An O atom (bonded to 1 Ga and 2 Zn; 2.87 Å from the defect) at interstitial H (charge -1; as H on metal; nearest metals Zn at 1.6 Å, Zn at 1.8 Å, Zn at 3.3 Å, Ga at 3.4 Å and Ga at 3.7 Å) in amorphous InGaZnO4 of low density (5.24 g/cm³) was studied in r2SCAN meta-GGA (remark: such values missed their lab check; a learned potential made the glass; usually not the lowest form at this charge), where its nuclear quadrupole coupling constant C_Q of ¹⁷O equals 4.50 MHz and its ηQ equals 0.24.
rhenium solute at the Σ3[1-10](112) symmetrical tilt grain boundary in body-centered cubic tungsten (most stable site, one solute atom per 0.74 nm²) was studied in r2SCAN meta-GGA, where its shortest Re–W interatomic distance involving the solute equals 2.69 Å, its atoms-in-molecules (AIM) charge of the Re solute atom equals -0.70 e and its Re solute Voronoi volume equals 16.0 Å3.
Within ωB97X-D3(BJ), the product complex of the gas-phase abstraction NiCl2 + SiH3 → NiCl + SiH3Cl (doublet) is found to have a relative entropy at 298 K and 1 bar (vs. separated reactants) of -142.6 J/(mol K), a nickel–silicon interatomic distance for the additional bond joining the reactants of 2.21 Å, a MBO of the extra Ni–Si bond between the two reactants of 0.62, a nickel–hydrogen interatomic distance for the additional bond joining the reactants of 1.74 Å, a MBO of the extra Ni–H bond between the two reactants of 0.28 and a sum of Hirshfeld charges on the atoms of the first reactant of -0.30 e.
Within RPBE//rev-vdW-DF2, atomic H adsorbed on Mo/Si-terminated tetragonal MoSi2(110) (remark: the same calculation in rev-vdW-DF2 missed its lab check) is found to have an E_f [reference species: H2(g)] of -0.09 eV.
Within transition-state theory on HSE06-D3(BJ)//r2SCAN+rVV10, the reaction [C4H12NSi]* + Mo(MeCp)(CO)2(NO) → [C4H12NSi]Mo(MeCp)(CO)(NO)* + CO (Mo(MeCp)(CO)2(NO) = dicarbonyl(methylcyclopentadienyl)(nitrosyl)molybdenum) at a full inhibitor layer of bis(dimethylamino)dimethylsilane (bound by SiMe2(NMe2)2 + H* → SiC4H12N* + C2H7N; 1.8 per nm²) on a-Al2O3 (7.2 OH/nm²) (1.11 nm² cell, gas at 10 Pa) (remark: not checked against measurements; one patch of a glass that a learned potential made; the slab has a lower form; with estimated vibrations) is found to have an activation energy from the local Arrhenius slope for gaseous product desorption at 250 °C of 0.09 eV and a log10 k in s⁻¹ for the product desorption step at 250 °C of 13.0.
Within RPBE, Cu in Fm-3m (in shear on (110) along [001], other stresses relaxed) (remark: the same calculation in r2SCAN missed its lab check; in r2SCAN an instability sets in before the peak) is found to have an ideal shear strength (first maximum of the true stress) of 13.0 GPa.
Within rev-vdW-DF2 on r2SCAN+rVV10 geometries, single Ca atom on free-standing monolayer 1H-MoS2 with a single Mo vacancy (remark: the same calculation in r2SCAN+rVV10 missed its lab check) is found to have a maximum binding energy over all sites, relative to the free atom (positive = bound) of 6.04 eV, a transition-state energy for penetration relative to the free atom of -4.36 eV, a lowest-energy-site energy with respect to an adatom on the pristine monolayer of -4.69 eV and an energy at the through-sheet saddle point with respect to an adatom on the defect-free sheet of -3.01 eV.
Within ωB97M-V//ωB97X-D3(BJ), gaseous TeBr2 (name: tellurium dibromide) is found to have a Te 5p contribution to the orbital from which the electron is removed in vertical ionisation of 74 %, a Br 4p contribution to the orbital from which the electron is removed in vertical ionisation of 25 % and a hole-orbital RMS radius (vertical ionisation) of 1.9 Å.